Within HSE06 (partly with r2SCAN force constants) + T-matrix and Boltzmann transport, the point defect As_O in alpha-alumina (charge state -1, free-carrier scattering neglected, defect concentration 1 × 10²⁰ cm⁻³, directionally averaged) (remark: the same calculation in r2SCAN missed its lab check on dopants that give free carriers; the defect's scattering is probably a little low) is found to have a lattice thermal conductivity κ_L at 300 K including only the force-constant perturbation of the defect of 25.8 W/m-K.
The point defect W_B in zinc blende boron phosphide (#216) was studied in r2SCAN with HSE06 band edges (remark: spin-orbit coupling matters here, and is left out; less sure for a partly filled d or f shell), where its (+/0) thermodynamic transition level above the valence band edge equals 0.89 eV, its (+/0) thermodynamic transition level below the conduction band edge equals 1.07 eV, its (0/-) thermodynamic transition level above the valence band edge equals 1.52 eV and its (0/-) thermodynamic transition level below the conduction band edge equals 0.44 eV.
Within scalar-relativistic r2SCAN, an isolated system of one neutral iodine atom and one neutral platinum atom (most stable electronic state found) is found to have a highest occupied molecular orbital energy at a separation of 0.9 Å of -1.71 eV, a highest occupied molecular orbital energy at a separation of 1 Å of -2.60 eV, a highest occupied molecular orbital energy at a separation of 1.1 Å of -4.86 eV, a highest occupied molecular orbital energy at a separation of 1.2 Å of -6.00 eV, a highest occupied molecular orbital energy at a separation of 1.3 Å of -5.50 eV and a highest occupied molecular orbital energy at a separation of 1.4 Å of -5.26 eV.
Within HSE06, N_O–V_In in monoclinic InGaZnO4 (IGZO) (#10) (Ga and Zn ordered in rows, charge 0, spin 1, on the In site with 6 O at a mean 2.19 Å and the O site with 1 Ga and 3 In at a mean 2.15 Å, about C1 symmetry, nucleus: In with 5 O at 2.09 to 2.26 Å and 1 N at 2.45 Å, 2.45 Å from the atom with the most spin) is found to have an indium-115 quadrupole coupling constant eQV_zz/h of 216 MHz, an asymmetry parameter of the electric-field-gradient (EFG) tensor of 0.47, a site spin magnetisation (Voronoi-cell integration) of 0.034 electrons, a s-orbital spin population in the atom's PAW sphere of 0.008 electrons, a PAW-sphere p spin population of the atom of 0.014 electrons and an atomic d spin population ρ_d (PAW sphere) of 0.009 electrons.
Within r2SCAN+rVV10, anatase TiO2 with 2 Ge for Ti in 8 formula units (one quasi-random cell, stress-free, space group C2/m, the ideal anatase cell's axes a ≤ b) (remark: this method missed its lab check) is found to have a soft-mode frequency along the a axis of 192 1/cm, a frequency of the soft mode polarized along b of 210 1/cm, an ω_soft (E ∥ c) of 324 1/cm, a ratio of the soft-mode dielectric strength to the ionic permittivity along a of 0.19, a soft-mode dielectric strength normalised to the sum over all polar phonons (E ∥ b) of 0.13 and a relative contribution of the soft mode to the lattice dielectric constant along c of 0.12.
A C atom (in C8H10O2Ru; bonded to 2 H, C and Ru; one of 2 alike) of reacted tricarbonyl(2,3-dimethylbutadiene)ruthenium (split into C8H10O2Ru (on Mo) and CO (on Mo)) on bare Mo(110) slab (adsorption density 0.89 nm⁻²) was studied in r2SCAN+rVV10 (remark: other products may be lower), where its shortest C-H bond distance equals 1.08 Å, its longest C–H bond equals 1.09 Å, its d_C-C equals 1.43 Å, its bond length d(C-Ru) equals 2.25 Å and its vertical offset Δz from the highest non-H atom of the pre-adsorption surface equals 3.1 Å.
Within HSE06 (relaxed in HSE06), nitrogen substituting for oxygen in amorphous indium gallium zinc oxide (In:Ga:Zn = 4:2:3) (O site, d(In–O) = 2.07, 2.10, 2.17 Å in the defect-free cell, E_F = E_CBM, chemical potentials from ½N2 and ½O2) (remark: a learned potential made the glass; not checked against measurements, and a related check on crystals missed; one site in one model) is found to have a formation energy of the defect in the +1 charge state of 5.30 eV, a formation energy of the defect in the 0 charge state of 4.67 eV and a formation energy of the defect in the -1 charge state of 4.32 eV.
Within ωB97M-V//ωB97X-D3(BJ), the gas-phase dissociation B(allyl)Me2⁺ → B(allyl)Me + CH3⁺ (remark: not checked against measurements) is found to have a D(0 K) of 4.79 eV.
An ordered monolayer of the alkyne C6H10 (R-C≡CH → RCC* + ½ H2, R = butyl) on bare Co(0001) was studied in BEEF-vdW on rev-vdW-DF2 geometries (remark: this kind of calculation missed its lab check), where its optimal packing density among 3.81, 4.76 and 5.44 (lowest energy per molecule) equals 4.76 molecules/nm².
A recoiling Ge atom in cubic Ge (germanium) (#227) (E_PKA = 32.6 eV, single run, coordination 4 Ge, 144-atom box, 0 K, recoil angle ≈3° to [110] and 37° to a PKA-to-neighbor bond vector, impact parameter b = 0.2 Å for Ge 4.0 Å ahead) was studied in PBEsol on r2SCAN geometries (remark: not checked against measurements), where its trajectory maximum of E_pot − E_pot(perfect crystal) equals 19.43 eV.
orthorhombic NiPdTe (#62) (r²SCAN geometry, b < c < a setting) was studied in LAK + Boltzmann transport with a constant mean free path (remark: the same calculation in r2SCAN missed its lab check), where its effective carrier density derived from the magnitude of the averaged Hall coefficient at 295 K equals 2.31 ×10²² cm⁻³ and its 295 K Hall mobility per nm of MFP equals 1.62 cm² V⁻¹ s⁻¹.
Within RPBE//rev-vdW-DF2, N-covered NiSi(111) surface with Ni/Si termination (atomic N adlayer) (simulation cell of 1.16 nm² in the surface plane) (remark: not checked against measurements; the surface itself rearranges; lies above a mixture of thinner and denser layers in rev-vdW-DF2) is found to have an integral formation energy per adsorbate at 8.6 nm⁻², referred to gaseous N2 of -0.17 eV and an integral formation energy per adsorbate at 12.1 nm⁻², referred to gaseous N2 of -0.08 eV.